Calculated properties

Within PET-MAD-S 1.6 (machine-learned potential), the (100) surface plane of stishovite (O₂Si) (4.2 Å film) is found to have a surface energy of 1.23 J/m2. Experimentally, O2Si (amorphous) has a mean surface energy of 0.27 J/m² (surface enthalpy).

Within PET-OMat-S (machine-learned potential), the (110) surface plane of zinc-blende BiIn (9.5 Å film) is found to have a surface energy of 0.24 J/m2.

Within WC, the (110) surface plane of Ba₂NbO₆Y [Fm3̄m] (11.9 Å film) (remark: doubtful: it includes the strain energy of another functional's geometry) is found to have a surface energy of 1.36 J/m2.

The (11-20) surface of AgAuIn2O4 [P-6m2] (4.9 Å film) was studied in r²SCAN (remark: doubtful: it includes the strain energy of another functional's geometry), where its surface energy equals 1.07 J/m2.

The (100) surface plane of NiRuSi₂ [Pmn2₁] (6.0 Å film) was studied in PET-OMat-S (machine-learned potential), where its surface energy equals 1.80 J/m2.

Within GGA-PBEsol, the (0001) surface plane of 4H-Au (11.9 Å film) is found to have a surface energy of 1.00 J/m2. Experiment gives Au (Fm-3m) a mean surface energy of 1.4 J/m² (solid-vapor).

The (100) surface plane of B19 PtTi [Pmma] (11.6 Å film) was studied in r²SCAN (remark: doubtful: it includes the strain energy of another functional's geometry), where its surface energy equals 1.99 J/m2.

The (010) surface plane of Mg₃SSe₅Zn₃ [Cm] (18.5 Å film) was studied in PET-MAD-S 1.6 (machine-learned potential), where its surface energy equals 0.47 J/m2.

The (112̄0) surface plane of hexagonal FeSe (5.7 Å film) was studied in MACE-MPA-0 (machine-learned potential), where its surface energy equals 0.52 J/m2.

Within GGA-PBEsol, the (100) surface plane of FeNi [Pmmn] (5.0 Å film) is found to have a surface energy of 2.69 J/m2.

Within GGA-PBE, the (11-20) surface of Cd3HgSeTe3 [R3m] (9.1 Å film) (remark: doubtful: it includes the strain energy of another functional's geometry) is found to have a surface energy of 0.21 J/m2.

Within MACE-MPA-0 (machine-learned potential), the (100) surface of Co2InSb [C2/m] (12.1 Å film) is found to have a surface energy of 1.06 J/m2.

Within r²SCAN, the (110) surface of Ru2ZnGe [P4/mmm] (8.4 Å film) is found to have a surface energy of 1.77 J/m2.

The (110) surface plane of ordered Zr₀.₅Ti₀.₅Si₂ [F222] (8.5 Å film) was studied in GGA-PBE (remark: doubtful: it includes the strain energy of another functional's geometry), where its surface energy equals 2.00 J/m2.

Within GGA-PBE, the (111) surface plane of awaruite (FeNi₃) (4.1 Å film) is found to have a surface energy of 1.98 J/m2.

The (100) surface plane of Pb₃SSe₂ [Immm] (4.3 Å film) was studied in MACE-MPA-0 (machine-learned potential), where its surface energy equals 0.17 J/m2.